DFT results

ditantalum carbide (Ta2C) (space group P-3m1, No. 164), vacancy-mediated migration of Na, Ta sublattice, paired with V_Ta, rich limits at the elemental references or the onset of spontaneous vacancy formation, other compounds not considered by DFT (r2SCAN) (remark: this method missed its lab check; diffusion in real samples may be far faster) => activation energy of diffusion with equilibrium vacancies, Ta-rich 8.24 eV, activation energy of diffusion with equilibrium vacancies, C-rich 7.14 eV
Si2H6* -> SiH3SiH2* + H* on RhSi(011) with the MnP structure, Si-terminated, in the b < a < c setting by optB88-vdW//rev-vdW-DF2 (remark: the same calculation in rev-vdW-DF2 missed its lab check; further bonds break past the saddle) => reaction barrier measured from the adsorbed reactant 0.12 eV, transition-state level on the energy profile, with the gas-phase reactant as zero -0.62 eV
clean Si(001)-2×1, calculated in a cell of four dimers, neutral C atom on Si's site, computational cell spanning 1.18 nm^2 by r2SCAN+rVV10 (remark: its k-points omit Γ, so the gap may be too wide) => HOMO energy of the slab with C in the second atomic layer vs. vacuum -5.11 eV, E_LUMO of the slab with C in the second atomic layer, referenced to the vacuum level -4.72 eV
clean Al(111) single-crystal surface, ordered monolayer of the thiol C12H10S (R-SH → RS* + ½ H2, R = biphenyl-4-yl), 3.63 × 10¹⁴ molecules/cm², 1 per cell by BEEF-vdW on rev-vdW-DF2 geometries (remark: not checked against measurements) => WF of the uncoated surface 4.29 eV
gas-phase ligand exchange ZnCl2 + Al(N(CH3)2)3 → Zn(N(CH3)2)Cl + Al(N(CH3)2)2Cl by collision-limit rate theory on r2SCAN-D4//ωB97X-D3(BJ) (remark: not checked against measurements; no saddle was found, and the real rate may be far lower; the pair may be trapped as a complex) => decadic logarithm of an upper limit on the reaction rate constant in cm³ per molecule per second at 100 °C in the high-pressure limit -11.6, decadic logarithm of an upper limit on the reaction rate constant in cm³ per molecule per second at 200 °C in the high-pressure limit -10.7, decadic logarithm of an upper limit on the reaction rate constant in cm³ per molecule per second at 300 °C in the high-pressure limit -10.2, decadic logarithm of an upper limit on the reaction rate constant in cm³ per molecule per second at 400 °C in the high-pressure limit -9.9
amorphous gallium zinc oxide with an atomic Ga:Zn ratio of 1:5, Zn atom (bonded to 4 O; 2.95 Å from the defect) at interstitial H (charge -1; as H on metal; nearest metals Zn at 1.6 Å, Ga at 2.6 Å, Zn at 2.7 Å, Zn at 3.0 Å and Ga at 3.0 Å) by DFT (r2SCAN) (remark: not checked against measurements; a learned potential made the glass; usually not the lowest form at this charge; includes a lasting rearrangement of the glass; without the cell's charged background, about 0.2 eV higher per unit of positive charge; with the core hole its sign may differ) => initial-state Zn 1s core-level shift (CLS) from the mean Zn binding energy in the defect-free film -0.16 eV, defect-induced initial-state shift in the Zn 1s binding energy of the same atom 0.07 eV
O_i near the a-ZrO2/a-Al2O3 interface, host a-ZrO2, depth from interface 1: 5.3 Å, bonded neighbors: 3 Zr at q = +2, 3 Zr at q = -2 by DFT (r2SCAN) (remark: one site in one model; one charge is only metastable; the glass itself may hold the carrier; its depth differs with its charge; the same calculation in HSE06 missed its lab check) => (+1/0) charge transition level above the VBM of amorphous ZrO2 -0.14 eV
interstitial Si near the interface of SiO2 on Si(001) (model 3), 2.3 Å into the amorphous SiO2 from interface 1, bonded to 2 O + 2 Si at charge +2, bonded to 3 Si at charge -2 by TASK (remark: one site in one model; one charge is only metastable; includes a wider rearrangement of the stack; the defect moves or rebonds away from this site; not converged with the cell's size; its depth differs with its charge; the same calculation in HSE06 missed its lab check) => thermodynamic charge-state transition energy (+2/0) from the top of the silicon valence band -1.16 eV, thermodynamic charge-state transition energy (+1/0) from the top of the silicon valence band -2.14 eV, thermodynamic charge-state transition energy (0/-1) from the top of the silicon valence band 2.83 eV, thermodynamic charge-state transition energy (0/-2) from the top of the silicon valence band 2.45 eV